| Formula | Space group | Case | Functional | Density of states within about 0.4 eV of the Fermi level [states/eV per atom] |
|---|---|---|---|---|
| rhombohedral Hf3Ti2C2N3 | R-3m | V(Hf)[0] defect (next to 6 N), 40-atom supercell | r2SCAN+rVV10 | 0.236 |
| tetragonal VW2B2 | P4/mbm | Ga(B) defect, 1 out of 12 | MS0 | 0.416 |
| AlB2-type ScB2 | P6/mmm | - | BEEF-vdW | 0.289 |
| tetragonal ZrCo2BSi | I4mm | Ga(B) defect, 1 out of 5 | DFT (PBEsol) | 0.571 |